DFT results

Q: What does PBEsol on HSE06 geometries give for B on Si's site next to S on C's site in 4H-SiC in P63mc (4H polytype, charge 0, spin 1/2, on the hexagonal site of C and the hexagonal site of Si, about Cs symmetry, nucleus: C with 4 Si at 1.84 to 1.89 Å, 1.84 Å from the atom with the most spin) (remark: the cell is far too small for this state; sensitive to the k-mesh; rough, as it's sensitive to the k-mesh)?
A: The isotropic ¹³C hyperfine coupling a is 37.6 MHz and the axial ¹³C hyperfine coupling b (A∥ = a + 2b) is -0.25 MHz.

Task: estimate the r²SCAN on HSE06 geometries result for B on C's site next to Mg on C's site in C in Fd-3m (charge +1, spin 1, about C3v symmetry, nucleus: C with 3 C at 1.48 to 1.50 Å and 1 Mg at 1.92 Å, with the most spin, mean of 3 alike) (remark: in a test radical the isotropic part was over 25% off the all-electron value).
Answer: isotropic ¹³C hyperfine coupling a 43.7 MHz and axial ¹³C hyperfine coupling b (A∥ = a + 2b) 24.5 MHz